[rev-vdW-DF2] Mo(PF₃)₆* on PF₃-precovered Si-terminated t-MoSi₂(112) (1.8 PF₃ per nm²), supercell area of 1.65 nm² (remark: the layer rearranges into a lower form than its reference): net adsorbate charge (Bader partitioning of the electron density) = -0.11 e, change in work function due to adsorption = -0.02 eV, largest harmonic frequency of the adsorbed species = 908 1/cm
[HSE06 on r2SCAN geometries] amorphous In-Zn oxide (In:Zn = 2:1), O atom (bonded to 1 In and 2 Zn; to 2 In and 2 Zn without the defect; 3.45 Å from the defect) at an O vacancy with one H 3.7 Å away (charge -1; as H on metal; the missing O was bonded to 1 In and 2 Zn; the metals nearest to the vacant site are Zn at 1.7 Å, In at 1.8 Å, Zn at 1.8 Å, Zn at 3.0 Å and In at 3.4 Å) (remark: such values missed their lab check; a learned potential made the glass; it may ionize in a larger cell; metals trap two of the electrons, and in HSE06 such forms are almost never as stable as charge +1): oxygen-17 quadrupolar coupling C_Q = 5.62 MHz
[RPBE ΔSCF on r2SCAN+rVV10 geometries] pristine TiN(100), Cl atom (bonded to Ti of the surface; one of 2 alike) of the adsorbed product of the step TiCl3* → TiCl2* + Cl* (earlier: TiCl4 dissociates at its bond to Cl), adsorption density 0.86 nm⁻² (remark: its lab check passed, but had no case like this; the product may have lower forms): Cl 2p3/2 core-level binding energy relative to EF (calibrated against one experimental peak) = 197.94 eV
[rev-vdW-DF2//r2SCAN+rVV10] CH₄ on unpassivated Si(111) (2×2) with adatoms and rest atoms, molecular adsorption, coverage 0.65 nm⁻² (remark: the same calculation in r2SCAN+rVV10 missed its lab check): E_slab+ads − E_slab − E_ads,free = -0.19 eV
[LC-ωPBE-D3(BJ)/SMD//B3LYP-D4] aqueous etch step in which water breaks the Si-H bond of Si(SiH₃)₂F-H (cluster model for silicon) with the aid of NH₃, 3 additional explicit water molecules, 1 M etchant, associative mechanism (remark: this method missed its lab check): free energy of activation ΔG_act (25 °C, max. rise from reactants or any prior minimum) = 54.2 kJ mol⁻¹, log10 k (Eyring, per bond, k in s⁻¹, 25 °C, 1 M etchant) = 3.3
[r²SCAN] W replacing Al at the Σ7 (321) symmetric tilt boundary about [1̄11] in CsCl-type NiAl, substitutional at the most open Al site, one solute per 0.92 nm² (remark: not checked against measurements): E_seg relative to a substitutional site in bulk NiAl (negative if bound) = -0.44 eV
[DD-RSH-CAM] ordered Hf₀.₅Zr₀.₅O₂ (space group Cmmm, No. 65), interstitial Au atom (remark: a lower state may be missing; spin-orbit coupling matters here, and is left out; the carriers may be the host's own; less sure for a partly filled d or f shell; an unsure finite-size correction; a charge may not be stable; this method missed its lab check): (5+/4+) transition level above the valence band = 1.23 eV, (5+/4+) transition level below the conduction band = 5.29 eV
[r2SCAN+rVV10 + harmonic transition-state theory on rescaled r2SCAN geometries and vibrations] IrO₂ (space group P4₂/mnm, No. 136), diffusion of interstitial I, along the fastest direction [001], p(I2) = 1 bar, assuming a dilute solution and no compound formation (remark: not checked against measurements; the small cell strains the interstitial, raising its energy; in at least one functional the barrier is too small to resolve; reaching this path from the most stable site may cost more): common logarithm of the permeability coefficient in atoms per metre per second at 100 °C = -98.8, common logarithm of the permeability coefficient in atoms per metre per second at 400 °C = -47.3, common logarithm of the permeability coefficient in atoms per metre per second at 800 °C = -23.4
[transition-state theory on RPBE with r2SCAN+rVV10's prefactor] single W adatom on Ta(110) with 0.25 ML Cu substituted into the top layer (remark: not checked against measurements; the added element's arrangement is assumed): jump rate per path along the easiest diffusion direction at 25 °C = 1.3e-09 s⁻¹, jump rate per path along the easiest diffusion direction at 100 °C = 2.7e-05 s⁻¹, jump rate per path along the easiest diffusion direction at 250 °C = 2.1 s⁻¹, jump rate per path along the easiest diffusion direction at 400 °C = 1100 s⁻¹
[r2SCAN with HSE06 band edges] ZnInGaO₄ (space group R3m, No. 160), Si replacing O, at the 3a Wyckoff position with 1 Zn + 3 In neighbours, average distance 2.13 Å (remark: a lower state may be missing; an unsure finite-size correction; such peaks were too low in GaN): vertical emission energy for radiative electron capture by the +6 state = 1.03 eV
[TASK] interstitial H near the Al₂O₃/InAs(001) interface, the InAs being In-terminated, 2.1 Å into the InAs from interface 2, the lower cation-terminated (001) face of InAs against Al2O3, bonded to 1 As at charge +1, bonded to 1 In at charge -1 (remark: one site in one model; one charge is only metastable; includes a wider rearrangement of the stack; not converged with the cell's size; the same calculation in HSE06 missed its lab check): Fermi level position above the InAs VBM where the stable charge state changes between +1 and -1 = 0.61 eV
[PBEsol ΔSCF on r2SCAN geometries] 2H-MoS₂ (space group P6₃/mmc, No. 194), interstitial H atom next to Nb replacing Mo, 2H polytype, at the measured lattice, charge 0, atom: Nb with 6 S at 2.42 to 2.46 Å, part of the defect (remark: such values missed their lab check, which had only other elements): Nb 3d core-level shift with respect to Nb_Mo in the -1 charge state = 0.49 eV
[PBEsol on HSE06 geometries] wurtzite AlN, C replacing N next to C replacing N, charge +3, spin 1/2, about Cs symmetry, nucleus: Al with 3 N at 1.85 to 1.86 Å and 2 C at 2.05 to 2.30 Å, 2.05 Å from the atom with the most spin: ²⁷Al nuclear quadrupole coupling constant (NQCC) = 12.2 MHz, Voronoi spin population of the atom = 0.068 electrons
[PBEsol ΔSCF on r2SCAN+rVV10 geometries] (101)-oriented α-cristobalite SiO₂ with surface concentrations of 2.4 × 10¹⁴ OSi(CH3)3/cm² and 2.4 × 10¹⁴ OH/cm², N atom (in a molecule with no bond to the surface; bonded to 3 C; one of 2 alike) of intact adsorbed 1,3-dimethylimidazol-2-ylidene, adsorption density 0.61 nm⁻² (remark: not checked against measurements; one of several forms of this termination): ΔEB(N 1s) relative to N bonded to 3 C in gas-phase IMe = 0.04 eV
[r2SCAN+rVV10] short-circuited W(110)/Hf₀.₅Zr₀.₅O₂(001)/W(110) capacitor with a polar Pca2_1 film, 8 cation planes thick, ordered alloy, bcc W strained to fit the film, abrupt single-domain model, polarization counted from cubic fluorite, with Zr in place of all the outermost cations at its top interface, polarized toward the top interface, at the interface that the polarization points away from (remark: not checked against measurements): number of contacts per unit area between film Hf and electrode W atoms = 15.1 per nm², closest Hf(film)···W(electrode) contact = 2.95 Å, mean separation of film Hf and electrode W atoms in contact across the interface = 3.52 Å
[ωB97X-D3(BJ)] gas-phase abstraction Rh(Me-amd)(CO)₂ + Cl → Rh(CH₃NC(CH₃)NCH₂)(CO)₂ + HCl, Me-amd: N,N'-dimethylacetamidinate: entropy change of the reaction at 298 K and 1 bar = 15.2 J/(mol K), zero-point energy correction to the reaction enthalpy = -14.7 kJ mol⁻¹